With r²SCAN+rVV10, we obtain for BaB$_{4}$ in I4/mmm, no. 139 a ρ$_{calc}$ of 4.39 g/cc, a decomposition energy ΔE$_{d}$ (compound minus competing phases) of 64 meV/atom, an atomisation energy per atom of 5.90 eV atom⁻¹ and an electronic DOS g(E$_{F}$) of 0.05 per eV per atom. With r²SCAN, we obtain for the ScAl$_{9}$N$_{10}$ (10$\bar{1}$2) surface in P3m1, no. 156 (remark: may be polar) a specific surface energy of 2.55 J m⁻². With r²SCAN+rVV10, we obtain for K$_{2}$Mg$_{5}$SnO$_{8}$ in R$\bar{3}$m, no. 166 a ΔE$_{f}$ of -2.53 eV atom⁻¹. Calculations on Li$_{3}$CuAl$_{4}$Si$_{8}$O$_{24}$ in P2, no. 3 with r²SCAN yield a bulk modulus K of 150 GPa. With r²SCAN, we obtain for GdMoN$_{3}$ in C2/c, no. 15 a largest local moment of 6.89 μ_B, a μ_0M_s of 0.00 T and a FM stabilisation energy against the most favourable competing order of -3 meV per magnetic atom. With r²SCAN, we obtain for a neutral missing N atom in Mg$_{3}$Sc$_{10}$N$_{12}$ in R3, no. 146 (under nitrogen-rich conditions) a formation enthalpy of 2.22 eV. Calculations on Cu$_{2}$Nb$_{8}$O$_{21}$ in C2/m, no. 12 with HSE yield a magnetization M of 0.00 μB per atom. With r²SCAN, we obtain for the Ba$_{5}$NiBi$_{3}$ (11$\bar{2}$1) surface in P6$_{3}$/mcm, no. 193 a specific surface energy of 0.46 J m⁻². Calculations on CeNiCu in Pnma, no. 62 with r²SCAN yield a largest local moment of 0.46 μ_B, a μ_0M_s of 0.13 T, an absolute spin polarisation at the Fermi level of 28 % and a FM stabilisation energy against the most favourable competing order of 5.9 meV per magnetic atom. With r²SCAN, we obtain for K$_{3}$Gd$_{3}$O$_{5}$NH in C2/m, no. 12 a cell volume per atom of 15.8 Å³/atom. Calculations on Zr$_{3}$Rh$_{2}$CuSn$_{3}$ in Imm2, no. 44 with r²SCAN yield a ΔE$_{f}$ of -0.74 eV atom⁻¹. With r²SCAN+rVV10, we obtain for the (001) surface of Ba(PF6)2 in P-4m2 a specific surface energy of 0.09 J m⁻². Calculations on Ag$_{4}$CuAl$_{2}$F$_{12}$ in P$\bar{1}$, no. 2 with r²SCAN+rVV10 yield a ρ$_{calc}$ of 5.72 g/cc, a decomposition energy ΔE$_{d}$ (compound minus competing phases) of 27 meV/atom and an atomisation energy per atom of 4.26 eV atom⁻¹. With r²SCAN, we obtain for Ca4LaIr2ICl in I4/mcm (face: (0 0 1)) an A({001})/A$_{total}$ from the Wulff construction of 42 %. With r²SCAN, we obtain for Zr$_{3}$H$_{5}$ in C2/m, no. 12 a cell volume per atom of 10.2 Å³/atom. Calculations on Pt$_{2}$BiSb in P$\bar{6}$m2, no. 187 with r²SCAN+rVV10 yield a modulus of elasticity in shear of 32 GPa and a Young's modulus of 88 GPa. Calculations on Ir36Zn36B in P3m1 with r²SCAN yield a cell volume per atom of 13.8 Å³/atom. Calculations on CdBeTe2 in I-42d with r²SCAN yield a modulus of elasticity in shear of 24 GPa and a Young's modulus of 63 GPa. Calculations on LaAg$_{3}$Al$_{4}$O$_{12}$ in Im$\bar{3}$, no. 204 with r²SCAN yield a modulus of elasticity in shear of 135 GPa and a Young's modulus of 335 GPa. With the tool for HSE06 with many-body dispersion, we obtain for Ge$_{2}$As$_{2}$Te$_{5}$ in P$\bar{3}$m1, no. 164 (scheme: MBD-FI, parts: layers) an exfoliation energy E$_{exf}$ at the HSE06 level with no vdW term of -3.2 meV Å⁻². With r²SCAN, we obtain for NbIr$_{5}$Sn$_{2}$ in I4/mmm, no. 139 a ρ$_{calc}$ of 14.58 g/cc, a decomposition energy ΔE$_{d}$ (compound minus competing phases) of 267 meV/atom, an atomisation energy per atom of 6.27 eV atom⁻¹ and an electronic DOS g(E$_{F}$) of 0.61 per eV per atom. Calculations on Nd2ZnO4 in P42/ncm with r²SCAN yield a ρ$_{calc}$ of 7.32 g/cc. With r²SCAN+rVV10, we obtain for In32Sn2Bi30O in Pm a ΔE$_{f}$ of -0.05 eV atom⁻¹. Calculations on Zn$_{5}$S$_{3}$F$_{4}$ in P$\bar{4}$m2, no. 115 with r²SCAN+rVV10 yield a decomposition energy ΔE$_{d}$ (compound minus competing phases) of 47 meV/atom.